Calculated properties

We ran DFT-PBE on HfRuN2 (P-6m2) and found that its formation energy is -0.2 eV/atom.